{"compound": "β-Si₃N₄(0001) with surface group densities of 6.0 nm⁻² (OH) and 6.0 nm⁻² (NH)", "system": "dimethylbis(methylcyclopentadienyl)hafnium adsorbed, 1.50 nm² cell", "method": "transition-state theory on r2SCAN+rVV10", "remark": "not checked against measurements; the slab has a lower form", "Arrhenius activation energy E_a,des for desorption of the intact molecule, T = 250 °C [eV]": 0.68, "log10 of the frequency factor for molecular desorption in s⁻¹ at 250 °C": 18.0, "log10 of the first-order rate constant for molecular desorption in s⁻¹ at 150 °C": 9.8, "log10 of the first-order rate constant for molecular desorption in s⁻¹ at 250 °C": 11.4, "log10 of the first-order rate constant for molecular desorption in s⁻¹ at 350 °C": 12.4, "log10 of the first-order rate constant for molecular desorption in s⁻¹ at 450 °C": 13.1}
{"compound": "OH-terminated amorphous SiO₂ (4.1 OH nm⁻²)", "system": "H2O adsorbed on a full inhibitor layer of acetic acid (bound by AcOH + OH* → C2H3O2* + H2O; 3.4 per nm²), 1.45 nm² cell", "method": "transition-state theory on r2SCAN+rVV10", "remark": "this method missed its lab check on layers' densities and losses; one patch of a glass that a learned potential made; the slab has a lower form", "Arrhenius activation energy E_a,des for desorption of the intact molecule, T = 250 °C [eV]": 0.51, "log10 of the frequency factor for molecular desorption in s⁻¹ at 250 °C": 16.1, "log10 of the first-order rate constant for molecular desorption in s⁻¹ at 150 °C": 10.0, "log10 of the first-order rate constant for molecular desorption in s⁻¹ at 250 °C": 11.2, "log10 of the first-order rate constant for molecular desorption in s⁻¹ at 350 °C": 12.0, "log10 of the first-order rate constant for molecular desorption in s⁻¹ at 450 °C": 12.5}
{"compound": "OH-terminated amorphous Al₂O₃ (7.2 OH nm⁻²)", "system": "MoCl5 adsorbed on a full inhibitor layer of pyrrole (bound by pyrrole + OH* → C4H4N* + H2O; 2.7 per nm²), 1.11 nm² cell", "method": "transition-state theory on r2SCAN+rVV10", "remark": "not checked against measurements; one patch of a glass that a learned potential made; the slab has a lower form; with estimated vibrations", "Arrhenius activation energy E_a,des for desorption of the intact molecule, T = 400 °C [eV]": 1.41, "log10 of the frequency factor for molecular desorption in s⁻¹ at 400 °C": 19.4, "log10 of the first-order rate constant for molecular desorption in s⁻¹ at 250 °C": 5.8, "log10 of the first-order rate constant for molecular desorption in s⁻¹ at 400 °C": 8.8, "log10 of the first-order rate constant for molecular desorption in s⁻¹ at 550 °C": 10.8}
{"compound": "bare TiN(100)", "system": "RuO4 adsorbed on a full inhibitor layer of ethanol (bound by EtOH → C2H5O* + ½ H2; 6.7 per nm²), 1.78 nm² cell", "method": "transition-state theory on optB88-vdW//r2SCAN+rVV10", "remark": "not checked against measurements; its electronic state is in doubt; the adsorbed precursor is ionized, so this holds only at about one per cell; with estimated vibrations", "Arrhenius activation energy E_a,des for desorption of the intact molecule, T = 250 °C [eV]": 0.99, "log10 of the first-order rate constant for molecular desorption in s⁻¹ at 150 °C": 3.6, "log10 of the first-order rate constant for molecular desorption in s⁻¹ at 250 °C": 5.9, "log10 of the first-order rate constant for molecular desorption in s⁻¹ at 350 °C": 7.4}
{"compound": "Mo (110), bare", "system": "Mo(CO)6 adsorbed on a full inhibitor layer of ethanol (bound by EtOH → C2H5O* + ½ H2; 5.9 per nm²), less one molecule per cell,, 1.54 nm² cell", "method": "transition-state theory on optB88-vdW//r2SCAN+rVV10", "remark": "not checked against measurements; the adsorbed molecule has taken so much charge that it has all but reacted; the inhibitors move aside, over an unknown barrier; the reference layer relaxed to a lower form; with estimated vibrations", "Arrhenius activation energy E_a,des for desorption of the intact molecule, T = 250 °C [eV]": 2.87, "log10 of the first-order rate constant for molecular desorption in s⁻¹ at 150 °C": -13.6, "log10 of the first-order rate constant for molecular desorption in s⁻¹ at 250 °C": -7.1, "log10 of the first-order rate constant for molecular desorption in s⁻¹ at 350 °C": -2.7}
{"compound": "OH-terminated amorphous HfO₂ (6.7 OH nm⁻²)", "system": "methanethiol adsorbed, 1.19 nm² cell", "method": "transition-state theory on ωB97M-V//r2SCAN+rVV10", "remark": "not checked against measurements; one patch of a glass that a learned potential made", "Arrhenius activation energy E_a,des for desorption of the intact molecule, T = 250 °C [eV]": 0.77, "log10 of the first-order rate constant for molecular desorption in s⁻¹ at 150 °C": 7.2, "log10 of the first-order rate constant for molecular desorption in s⁻¹ at 250 °C": 8.9, "log10 of the first-order rate constant for molecular desorption in s⁻¹ at 350 °C": 10.1, "log10 of the first-order rate constant for molecular desorption in s⁻¹ at 450 °C": 11.0}
{"compound": "Ru (0001), bare", "system": "tetrakis(dimethylamido)hafnium adsorbed on a full inhibitor layer of benzenethiol (bound by PhSH → C6H5* + S* + ½ H2; 1.9 per nm²), less one molecule per cell,, 1.57 nm² cell", "method": "transition-state theory on rev-vdW-DF2//r2SCAN+rVV10", "remark": "not checked against measurements; with estimated vibrations", "Arrhenius activation energy E_a,des for desorption of the intact molecule, T = 250 °C [eV]": 1.41, "log10 of the first-order rate constant for molecular desorption in s⁻¹ at 150 °C": 6.7, "log10 of the first-order rate constant for molecular desorption in s⁻¹ at 250 °C": 10.0, "log10 of the first-order rate constant for molecular desorption in s⁻¹ at 350 °C": 12.1}
{"compound": "W (110), bare", "system": "MoO2Cl2 adsorbed on a full inhibitor layer of dichlorodimethylsilane (bound by SiMe2Cl2 → SiC2H6* + 2 Cl*; 2.0 per nm²), 1.48 nm² cell", "method": "transition-state theory on rev-vdW-DF2//r2SCAN+rVV10", "remark": "not checked against measurements; the inhibitors move aside, over an unknown barrier; with estimated vibrations", "Arrhenius activation energy E_a,des for desorption of the intact molecule, T = 400 °C [eV]": 2.55, "log10 of the first-order rate constant for molecular desorption in s⁻¹ at 250 °C": -6.6, "log10 of the first-order rate constant for molecular desorption in s⁻¹ at 400 °C": -1.1, "log10 of the first-order rate constant for molecular desorption in s⁻¹ at 550 °C": 2.4}
{"compound": "hydroxylated monoclinic ZrO2(-111), with 4.5 bridging OH per nm²", "system": "MoCl5 adsorbed, 1.33 nm² cell", "method": "transition-state theory on rev-vdW-DF2//r2SCAN+rVV10", "remark": "not checked against measurements; includes a rearrangement of the surface", "Arrhenius activation energy E_a,des for desorption of the intact molecule, T = 250 °C [eV]": 2.69, "log10 of the first-order rate constant for molecular desorption in s⁻¹ at 150 °C": -14.2, "log10 of the first-order rate constant for molecular desorption in s⁻¹ at 250 °C": -8.0, "log10 of the first-order rate constant for molecular desorption in s⁻¹ at 350 °C": -3.9, "log10 of the first-order rate constant for molecular desorption in s⁻¹ at 450 °C": -0.9}
{"compound": "Cu (111), bare", "system": "tetrakis(dimethylamido)hafnium adsorbed on a full inhibitor layer of butyl(dimethylamino)dimethylsilane (bound by SiMe2(nBu)(NMe2) → SiC8H20N* + ½ H2; 1.3 per nm²), less one molecule per cell,, 1.48 nm² cell", "method": "transition-state theory on r2SCAN+rVV10", "remark": "not checked against measurements; with estimated vibrations", "Arrhenius activation energy E_a,des for desorption of the intact molecule, T = 250 °C [eV]": 1.38, "log10 of the frequency factor for molecular desorption in s⁻¹ at 250 °C": 22.3, "log10 of the first-order rate constant for molecular desorption in s⁻¹ at 150 °C": 5.9, "log10 of the first-order rate constant for molecular desorption in s⁻¹ at 250 °C": 9.0, "log10 of the first-order rate constant for molecular desorption in s⁻¹ at 350 °C": 11.1}
{"compound": "Si0.5Ge0.5(100), with OH on each dimer's Si and H on its Ge, on alternate sides of the row", "system": "butanethiol adsorbed, 1.22 nm² cell", "method": "transition-state theory on ωB97M-V//r2SCAN+rVV10", "remark": "not checked against measurements; one random arrangement of the alloy", "Arrhenius activation energy E_a,des for desorption of the intact molecule, T = 250 °C [eV]": 0.55, "log10 of the first-order rate constant for molecular desorption in s⁻¹ at 150 °C": 10.6, "log10 of the first-order rate constant for molecular desorption in s⁻¹ at 250 °C": 11.9, "log10 of the first-order rate constant for molecular desorption in s⁻¹ at 350 °C": 12.8}